First-principles data

[rev-vdW-DF2] the reaction HCHO* → HCO* + H* on Ir(111) precovered with 2.5 Me-amd per nm², 1.61 nm² cell, Me-amd: N,N'-dimethylacetamidinate (remark: not checked against measurements): Δ_rE for separately adsorbed species = -0.57 eV
[RPBE] diffusion of the pair of substitutional S and a vacancy on Si sites along the (114)[1-10] symmetric tilt grain boundary in C11b MoSi2 (remark: not checked against measurements): [11̄0] migration barrier = 2.07 eV, [221̄] migration barrier = 3.45 eV, lowest-direction migration energy relative to bulk = 1.02 eV, migration barrier in the easiest direction minus the bulk's, plus the segregation energy = -1.45 eV
[r2SCAN+rVV10] MoO₂Cl₂/Ni(100), clean surface, molecular adsorbate, areal density 1.04 nm⁻² (remark: this method missed its lab check; at best metastable, as a reacted form is lower in r2SCAN+rVV10): adsorption energy E_ads (negative = exothermic) = -3.06 eV
[r2SCAN] S at the Σ11 (113)[1-10] symmetric tilt grain boundary in fcc Ag, one solute atom per 0.70 nm² (remark: only its sign was checked against measurements): Rice-Wang ΔW_sep per solute, most favorable free-surface site on either side of the fracture (< 0 embrittling) = -1.26 eV, change in work of separation per unit area (solute at its most stable site on either fracture surface) = -0.29 J m⁻²
[r2SCAN+rVV10] TiB₂/o-Hf₀.₅Zr₀.₅O₂/TiB₂ stack in short circuit ((001)-oriented Pca2_1 film, Ti-terminated (0001) electrodes), 8 cation planes thick, ordered alloy, AlB2-type TiB2 strained to fit the film, abrupt single-domain model, polarization counted from cubic fluorite, polarized from bottom to top, with one O moved from the film's outermost layer into the electrode at the bottom interface, one per 79 Å², neutral cell, planes counted from the interface that the polarization points away from (remark: not checked against measurements): mean net Bader charge on the cations of cation layer 7 = 2.62 e, mean net Bader charge on the cations of cation layer 8 = 1.88 e
[transition-state theory on RPBE//r2SCAN+rVV10] α-cristobalite SiO₂(101) surface with 4.9 single silanol groups/nm², reaction OH* + EtOH → OEt* + H2O (surface group's replacement), slab area 1.63 nm² per cell (remark: not checked against measurements): base-10 log of the elementary-step rate constant, in s⁻¹, from the adsorbed initial state at 300 °C = -3.3, base-10 log of the elementary-step rate constant, in s⁻¹, from the adsorbed initial state at 400 °C = -1.0
[r2SCAN+rVV10] Ge(111), with one Cl on each top Ge atom, after adsorbing 21.7 O per nm², 1.25 nm² cell (remark: a rebuilt layer, which a real surface needn't reach): total number of ruptured back bonds in the cell = 28
[DD-r2SCAN] monoclinic HfO₂ (P2₁/c), substitutional Si on the Hf site complexed with substitutional Si on the Hf site, lowest-energy configuration for each charge state (remark: not checked against measurements): trap level E_t − E_v (+1/0) = 1.32 eV, linear pressure coefficient of ε(+1/0) − E_VBM = 4 meV/GPa, linear pressure coefficient of E_CBM − ε(+1/0) = 4 meV/GPa
[r2SCAN] amorphous In-Ga oxide (In:Ga = 1:5), Ga atom (bonded to 5 O; 3.44 Å from the defect) at interstitial H (charge -1; as H on metal; nearest metals Ga at 1.6 Å, In at 2.0 Å, In at 3.3 Å, Ga at 3.4 Å and Ga at 3.5 Å) (remark: such values missed their lab check; a learned potential made the glass; usually not the lowest form at this charge): C_Q(⁷¹Ga) = 14.5 MHz, electric-field-gradient (EFG) asymmetry η = 0.60
[DD-r2SCAN] cubic Y₂O₃, substitutional Zn on the Y site, at the Y site with 6 O neighbors (average distance 2.28 Å), spin moment 1 μB in the -2 charge state and 0 μB in the -3 charge state (remark: it has rearranged away from the named sites; one charge is never the lowest (negative U); such values missed their lab check): vertical optical transition energy for electron ionization at q = -3 = 2.35 eV
[r2SCAN-D4//ωB97X-D3(BJ)] gas-phase abstraction Ni(Me-amd)2 + H → Ni(CH3NC(CH2)NCH3)(Me-amd) + H2, Me-amd: N,N'-dimethylacetamidinate (remark: the same calculation in ωB97M-V missed its lab check on transition metals' reaction enthalpies): reaction enthalpy ΔH_r (298 K) = -56.8 kJ/mol
[rev-vdW-DF2] clean GaN(101̄0), band of the rock of CH3 bonded to N (the highest in wavenumber of 3 such; one mode per cell) at the reacting site after the step SiMe3(NMe2) → SiMe3* + NMe2*, supercell cross-section 1.0 nm² (remark: the product may have lower forms): wave number (harmonic) = 1221 cm^-1
[rev-vdW-DF2] reaction Ru(tmm)(CO)2* → Ru(CO)2* + tmm* on Al/Ru-terminated RuAl(110), tmm: trimethylenemethane (remark: this method missed its lab check): forward activation barrier from the adsorbed reactant = 0.56 eV
[LAK on r2SCAN geometries] amorphous InZnO_x (In/Zn = 1/2), O atom (of a hydroxyl; neighbours Zn at 1.96 Å (which has 4 O), Zn at 2.00 Å (5 O), In at 2.20 Å (6 O); H at 0.993 Å; 0.99 Å from the defect) at two interstitial H from a split H2 (charge 0; as one H on metal and a hydroxyl; the metals nearest to either H are Zn at 1.6 Å, Zn at 2.4 Å, Zn at 2.4 Å, Zn at 2.5 Å and In at 2.6 Å) (remark: such values missed their lab check; a learned potential made the glass): ¹⁷O NMR quadrupolar coupling parameter C_Q = -4.77 MHz, electric-field-gradient (EFG) asymmetry η = 0.55
[LAK with a full core hole on r2SCAN geometries] amorphous InGaO_x (In/Ga = 1/1), O atom (neighbours In at 2.04 Å (which has 5 O), In at 2.05 Å (6 O), In at 2.16 Å (5 O)), defect-free quenched configuration #6, spectral broadening 1 eV, measured ZnO peak used as the energy calibration standard (remark: such values missed their lab check; a learned potential made the glass): oxygen K-edge absorption peak energy (5th of 5 peaks) = 547.0 eV
[r2SCAN on HSE06 geometries] monoclinic ZrO₂, substitutional Ti on the Zr site complexed with substitutional Ge on the Zr site, charge +1, spin 1/2, about C1 symmetry, nucleus: Zr with 7 O at 2.02 to 2.32 Å, 2.23 Å from the atom with the most spin (remark: a lower, rearranged state exists; the isotropic part lacks core polarization; in a test radical the isotropic part was over 25% off the all-electron value): ⁹¹Zr dipolar hyperfine term T (A∥ = a_iso + 2T) = -0.77 MHz
[LAK on r2SCAN geometries] amorphous InZnO_x (In/Zn = 5/1), In atom (bonded to 5 O; 3.76 Å from the defect) at an O vacancy holding one H (charge -1; as H on metal; the missing O was bonded to 4 In; nearest metals In at 1.9 Å, In at 2.0 Å, In at 2.3 Å, In at 2.9 Å and Zn at 3.7 Å) (remark: such values missed their lab check, which had only other elements; a learned potential made the glass; it may ionize in a larger cell; metals trap two of the electrons, and in HSE06 such forms are almost never as stable as charge +1): quadrupole coupling constant C_Q of ¹¹⁵In = 232 MHz
[G0W0 from r2SCAN + r2SCAN relaxation energies] Al₇BN₈ (Cm), interstitial Ni, chemically ordered alloy (remark: a lower state may be missing; less sure for a partly filled d or f shell; the carriers may be the host's own; a charge may not be stable; the host's gap may be too narrow; not converged with the cell's size; not checked against measurements): acceptor ionization energy (0/−1) = 5.30 eV
[CCSD(T)//ωB97X-D3(BJ)] gas-phase dissociative electron attachment e⁻ + TiCpF2 → TiCpF + F⁻ (remark: not checked against measurements): thermochemical threshold E_th(0 K) = 2.92 eV
[r2SCAN] ZrSi2 (Cmcm), (100) surface, C49 structure, axes c < a < b, 16.6 Å slab, relaxed in the 1×1 cell, a cut that shares one atomic plane's atoms between the two sides, with 1 Zr and 1 Si per cell outermost on one side and 1 Zr and 3 Si per cell on the other, on the side cut with 1 Zr and 1 Si per cell outermost, for the Zr atom 1.18 Å below the outermost atom (remark: r2SCAN probably overstates the clean faces' magnetism): outward relaxation relative to the bulk-terminated position = -1.21 Å, in-plane displacement from the bulk position = 1.88 Å, Bader charge = 1.40 e, shortest zirconium-silicon distance = 2.741 Å, on-site magnetic moment m = 0.01 Bohr magnetons
[r2SCAN+rVV10] In(CH3)3/TiC(100) (clean surface), molecular adsorbate, areal density 0.82 nm⁻² (remark: at best metastable, as a reacted form is lower in r2SCAN+rVV10): shortest bond from adsorbate In to surface C = 2.37 Å, largest In-C bond length change upon adsorption = 0.046 Å
[PBEsol] 16-formula-unit cell of α-PbO₂-phase TiO₂ containing 1 In and 1 V in place of Ti atoms, energetically preferred among sampled configurations, mechanically free (remark: the same calculation in r2SCAN+rVV10 missed its lab check; these methods wrongly put other TiO2 phases below rutile; the α-PbO2-type cell's phonons weren't tested): E_rel (rutile reference) = -31.9 meV per formula unit
[rev-vdW-DF2] bare tetragonal SrTiO3(001), SrO-ended, ordered monolayer of the phosphonic acid C12H27O3P (R-PO(OH)2 → RPO3H* + H*, R = dodecyl, H* on a surface anion), 2-molecule cell, 2.2 molecules/nm² (remark: not checked against measurements; protons moved, so the layer isn't quite the equation's product; includes a rearrangement of the surface): energy change per molecule on reaction of the gas with the uncoated surface (negative if energy is released) = -4.17 eV, reaction energy per unit area relative to the uncoated surface and gas-phase molecules (negative = favorable) = -9.2 eV/nm²
[CCSD(T) with measured sublimation enthalpies and rev-vdW-DF2's formation energy of the solid] reaction 1/2 [ScBr3]2(g) + 4 SiH4(g) → ScSi(s) + 3 SiH3Br(g) + 7/2 H2(g): heat of reaction at 298 K (ΔH) = 1.24 eV